Computed values

## Ca3Al2O6 (001) surface (space group I4/mmm, tetragonal)
r²SCAN+rVV10 results
semilocal electron affinity χ = E_vac − EC: 1.25 eV
IE (semilocal DFT): 4.45 eV

## Hg2CdTe2Se (100) surface (space group Cmc21, orthorhombic)
r²SCAN+rVV10 results
semilocal electron affinity χ = E_vac − EC: 5.05 eV
IE (semilocal DFT): 5.18 eV

## Ba2MgUO6 (space group Fm-3m), (110) surface
r²SCAN+rVV10 results
remark: edges about 1.0 eV higher on a face of like energy
semilocal electron affinity χ = E_vac − EC: 3.98 eV
IE (semilocal DFT): 6.29 eV

## LiAgInF5 (011) surface (space group C2/c, monoclinic)
r²SCAN+rVV10 results
remark: a learned potential puts a cut that couldn't be used 0.12 J/m² lower
semilocal electron affinity χ = E_vac − EC: 4.58 eV
IE (semilocal DFT): 7.04 eV

## chalcopyrite LiGaTe2 (space group I-42d), (110) surface
r²SCAN+rVV10 results
remark: about 0.4 eV less on a face of like energy
semilocal electron affinity χ = E_vac − EC: 3.64 eV
IE (semilocal DFT): 5.67 eV

## wolframite-type ScTaO4 (010) surface
r²SCAN+rVV10 results
semilocal electron affinity χ = E_vac − EC: 2.77 eV
IE (semilocal DFT): 7.43 eV

## CdBe4Te5 (1110) surface (space group I-4m2, tetragonal)
r²SCAN+rVV10 results
semilocal electron affinity χ = E_vac − EC: 3.16 eV
IE (semilocal DFT): 5.11 eV

## PdSeO3 (space group P21/m), (001) surface
r²SCAN+rVV10 results
semilocal electron affinity χ = E_vac − EC: 4.21 eV
IE (semilocal DFT): 5.54 eV

## BiMgCrO5 (010) surface (space group P21/c, monoclinic)
r²SCAN+rVV10 results
semilocal electron affinity χ = E_vac − EC: 4.85 eV
IE (semilocal DFT): 4.99 eV

## CdSnSbP (110) surface (space group Cc, monoclinic)
r²SCAN+rVV10 results
semilocal electron affinity χ = E_vac − EC: 3.97 eV
IE (semilocal DFT): 4.45 eV

## MgCd3Se4 (space group P-43m), (110) surface
r²SCAN+rVV10 results
semilocal electron affinity χ = E_vac − EC: 4.55 eV
IE (semilocal DFT): 6.18 eV

## orthorhombic LaInO3 (100) surface (space group Pnma, orthorhombic)
r²SCAN+rVV10 results
remark: about 0.4 eV less on a face of like energy
semilocal electron affinity χ = E_vac − EC: 2.63 eV
IE (semilocal DFT): 6.16 eV